Computed values

When Fr2MnBr4 in P21/m, no. 11 is calculated with r²SCAN+U+rVV10, the calculated VBM–CBM gap is 4.05 eV. We ran r²SCAN on HfZr5Rh6 in C2/m (remark: metallic, and in good metals electrons carry most of the heat) and found that its bulk-to-shear modulus ratio is 2.97, its compressional wave velocity is 5.14 km s⁻¹, its vt is 2.48 km s⁻¹, its average sound velocity is 2.78 km s⁻¹, its ΘD is 317 K and its κL,min is 0.82 W m-1 K-1. When Mg3RuPd2Sn3 in P-62m is calculated with r²SCAN, the calculated band-gap energy (incl. SOC) is 0.00 eV. We ran r²SCAN on CsRu(PO4)2 in P-3, no. 147 and found that its conduction-band effective mass is 2.50 m₀.